Calculated properties

At the TASK level, a sheet of Bi2S2Se [R-3m] (1 layer) shows a conduction band minimum below the vacuum level of 4.64 eV.
According to HLE16, CsIF6(11-20) surface [R-3] (t_film = 12.2 Å) has a conduction band minimum below the vacuum level of 5.88 eV.
At the HISS level, ordered Ga0.5Al0.5As0.5Sb0.5(100) surface [Pmm2] (t_film = 14.6 Å) shows a conduction band minimum below the vacuum level of 4.05 eV.
According to HSE06 hybrid DFT, CsCrTe2(11-20) surface [R-3m] (t_film = 8.3 Å) has a conduction band minimum below the vacuum level of 3.26 eV.
According to DFT (PBEsol), the (001) surface of MgS2 [Pa-3] (15.2 Å film) has a conduction band minimum below the vacuum level of 3.33 eV.
According to r2SCAN+SOC, Cs2PbCl2Br2(001) surface [I4/mmm] (t_film = 8.9 Å) has a conduction band minimum below the vacuum level of 3.15 eV.
At the DFT (PBEsol) level, the (100) surface of Cs2OsO2Cl4 [I4/mmm] (7.2 Å film) shows a conduction band minimum below the vacuum level of 4.18 eV.
According to HSE12, the (11-20) surface of Al5PAsSb3 [R3m] (4.2 Å film) has a conduction band minimum below the vacuum level of 3.43 eV.
At the HSE12s level, FeTeO3F(001) surface [P21/c] (t_film = 18.5 Å) (remark: not the ground state) shows a conduction band minimum below the vacuum level of 3.74 eV.
According to optB88-vdW, SrS3(100) surface [Aea2] (t_film = 13.5 Å) has a conduction band minimum below the vacuum level of 3.79 eV.
According to DFT-LDA, the (001) surface of YCuS2 [P212121] (12.4 Å film) has a conduction band minimum below the vacuum level of 4.57 eV.
At the r2SCAN meta-GGA level, RaFAt(100) surface [P4/nmm] (t_film = 9.6 Å) shows a conduction band minimum below the vacuum level of 1.66 eV.
At the DFT (PBEsol) level, Tl2PtCl5Br(100) surface [I4mm] (t_film = 6.9 Å) shows a conduction band minimum below the vacuum level of 5.19 eV.
At the DFT (PBEsol) level, Rb2PdH4(100) surface [I4/mmm] (t_film = 12.0 Å) shows a conduction band minimum below the vacuum level of 2.11 eV.
At the vdW-DF3-opt2 level, the neutral point defect Se_Te in a sheet of CuBiSeTe (calculated in a cell of 32 atoms) shows a conduction band minimum below the vacuum level of 5.03 eV.
According to TM, Ga2AlSb3(10-10) surface [P63mc] (t_film = 7.5 Å) has a conduction band minimum below the vacuum level of 4.00 eV.